LAK + Landauer transport predicts that B at the Σ5 (310)[001] symmetric tilt grain boundary in bcc W (interstitial solute, areal density 3.15 nm⁻²) (remark: the same calculation in r2SCAN missed its lab check on pure metals' clean boundaries; the solute changed the boundary's structure; may not be converged) has an increase in resistance-area product over the clean boundary of 0.42 fΩ m², a Sharvin-corrected specific resistance of 1.71 fΩ m², a mean electron reflectivity of 56.7 % and a specific Landauer conductance (per unit area) of 0.3316 ×10¹⁵ S/m².